Simulation summary

formula & case & functional & remark & result \\
\hline
the reaction Cu(P(CH3)3)* → Cu* + P(CH3)3* on Cu(111) & - & rev-vdW-DF2 & this method missed its lab check & activation barrier from the adsorbed reactant 0.70 eV \\
surface dissociation step O$_2$(ad) → 2 O(ad) on ruthenium(0001) with a pre-existing oxygen coverage of 11.8 atoms per nm² & surface cell area 1.02 nm² & harmonic transition-state theory on r2SCAN+rVV10//rev-vdW-DF2 & the same calculation in rev-vdW-DF2 missed its lab check on clean surfaces' barriers; any barrier to entering the layer is left out & log10 of the reaction probability per collision from the gas (300 °C, if the layer doesn't block it) 0.0 \\
Pca21-phase ZrO$_2$ with germanium on 3.12% of its cation sites and charge-uncompensated vacancies on 1.56% of its O sites & mechanically free, single Zr$_{31}$GeO$_{63}$ SQS, monodomain, long axis as 1, polarization as 3, sign of P taken from the fluorite reference & DFT (LDA) & not checked against measurements & elastic constant C11 380 GPa; elastic constant C22 365 GPa; elastic constant C33 354 GPa; elastic constant C23 122 GPa; elastic constant C13 118 GPa; elastic constant C12 152 GPa \\
SO$_2$/α-cristobalite SiO$_2$(101), surface groups: 2.4 OSiMe3 nm⁻² + 2.4 OH nm⁻² & adsorbed as the whole molecule, 0.61 per square nanometre & r2SCAN+rVV10 & distant slab atoms move, so it may depend on the cell's size; one of several forms of this termination; at best metastable, as a reacted form is lower in r2SCAN+rVV10 & shortest hydrogen bond (O-H···O, from the surface's H to the acceptor) 1.85 Å; largest change in S-O bond length on adsorption 0.010 Å \\